DFT results

At the r2SCAN + SOC level, Y<sub>3</sub>Ag<sub>3</sub>SnS<sub>8</sub> (space group R-3m) shows a SOC-corrected r2SCAN band gap of 0.44 eV.
According to r2SCAN, Y<sub>2</sub>CuSn (space group Amm2) has a 4d orbital population per Y atom (occupied states) of 2.0, a barycentre of the filled part of the Y 4d band referenced to the Fermi energy of -1.74 eV, a 3d orbital population per Cu atom (occupied states) of 9.7, a barycentre of the filled part of the Cu 3d band referenced to the Fermi energy of -3.04 eV, a 5s orbital population per Sn atom (occupied states) of 1.3 and a barycentre of the filled part of the Sn 5s band referenced to the Fermi energy of -7.67 eV.
At the r2SCAN level, AcRePO (space group P4/nmm) shows a Re ε<sub>r</sub> at 633 nm wavelength of 8.2 and an imaginary part of the dielectric constant at a wavelength of 633 nm of 3.9.
At the r2SCAN+U+rVV10 level, CrSO<sub>4</sub>·5H<sub>2</sub>O (space group P-1) shows a formation energy per atom of -1.27 eV/atom.
At the r2SCAN+rVV10 level, YInBi (space group I4/mmm) shows a free-carrier plasma energy without interband screening of 3.83 eV, a lowest plasmon excitation energy of 13.47 eV, a localised surface plasmon Q factor (−ε<sub>1</sub>/ε<sub>2</sub>) for 633 nm light of 0.28, a total solar absorptance of an opaque surface of 42 %, a visible light transmittance of a 10 nm film of 24 % and a spectral extent of optical hyperbolicity of 0.00 eV.
According to r2SCAN, Sr<sub>3</sub>Sn<sub>2</sub>O<sub>7</sub> (space group I4/mmm) has an electron DOS effective mass of 0.35 m₀, an effective density of states for electrons at T = 300 K of 5.3e+18 cm^-3, an energy difference between the first and second conduction bands of 2.05 eV, a m<sub>h</sub> of 1.9 m₀, a hole density-of-states effective mass of 3.2 m₀ and a valence band effective density of states N<sub>v</sub> at 300 K of 1.5e+20 cm^-3.
At the r2SCAN level, Ag<sub>5</sub>Sb (space group P-62m) shows an interband part of Im ε(ω) at a photon energy of 0.5 eV of 52, an interband part of Im ε(ω) at a photon energy of 0.75 eV of 20, an interband part of Im ε(ω) at a photon energy of 1 eV of 14, an interband part of Im ε(ω) at a photon energy of 1.25 eV of 22, an interband part of Im ε(ω) at a photon energy of 1.5 eV of 28 and an interband part of Im ε(ω) at a photon energy of 2 eV of 25.
According to HSE06, K2Cr3O10 (space group P21/c) has a calculated band gap E<sub>g</sub> of 3.45 eV.
According to r2SCAN, Pd<sub>2</sub>AsTe (space group P2<sub>1</sub>/c) has an As-site V<sub>zz</sub> of 6.38 ×10²¹ V/m², a η<sub>Q</sub>(As) of 0.50, a magnitude of C<sub>Q</sub>(As) of 48.0 MHz, a highest NQR transition frequency for As of 25.0 MHz, a Te-site V<sub>zz</sub> of 13.8 ×10²¹ V/m² and a η<sub>Q</sub>(Te) of 0.22.
At the r2SCAN level, ZnAlF5·2H2O (space group Imma) shows an elastic constant C<sub>11</sub> of 171 GPa, an elastic constant C<sub>12</sub> of 60.5 GPa, an elastic constant C<sub>13</sub> of 55.2 GPa, an elastic constant C<sub>22</sub> of 107 GPa, an elastic constant C<sub>23</sub> of 51.9 GPa and an elastic constant C<sub>33</sub> of 88.1 GPa.
At the r2SCAN level, Mg<sub>3</sub>Ni<sub>2</sub>Ir<sub>3</sub>B (space group P-62m) shows a N(E<sub>F</sub>) of 0.57 per eV per atom.
At the r2SCAN level, Ca<sub>5</sub>P<sub>3</sub> (space group P6<sub>3</sub>/mcm) shows a minimum calcium–phosphorus bond distance d<sub>min</sub> of 2.84 Å.
At the r2SCAN level, Sc<sub>4</sub>GaO (space group Cmcm) shows a 3d orbital population per Sc atom (occupied states) of 1.9, a barycentre of the filled part of the Sc 3d band referenced to the Fermi energy of -1.59 eV, a 4s orbital population per Ga atom (occupied states) of 1.2, a barycentre of the filled part of the Ga 4s band referenced to the Fermi energy of -6.65 eV, a 4p orbital population per Ga atom (occupied states) of 2.8 and a barycentre of the filled part of the Ga 4p band referenced to the Fermi energy of -2.23 eV.
According to r2SCAN+rVV10, Sr<sub>2</sub>Eu<sub>2</sub>SbAsO (space group I4mm) has an O-site V<sub>zz</sub> of 3.09 ×10²¹ V/m², a η<sub>Q</sub>(O) of 0.00, a magnitude of C<sub>Q</sub>(O) of 1.91 MHz and a highest NQR transition frequency for O of 0.573 MHz.
At the r2SCAN+rVV10 level, Cu<sub>2</sub>C<sub>3</sub>N<sub>3</sub>H<sub>5</sub>I<sub>2</sub> (space group P-1) shows an electron effective mass along a direction 9° from [11−1] of 6.8 m₀, an electron effective mass m<sub>e</sub>* at 19° from a of 20 m₀ and an electron effective mass in a direction tilted 23 degrees from the perpendicular to the ab plane of 32 m₀.
According to r2SCAN+U+rVV10, Cs<sub>2</sub>HgWCl<sub>6</sub> (space group R-3m) has a minimum tungsten–chlorine bond distance d<sub>min</sub> of 2.40 Å, a minimum mercury–chlorine bond distance d<sub>min</sub> of 3.43 Å and a minimum cesium–chlorine bond distance d<sub>min</sub> of 3.59 Å.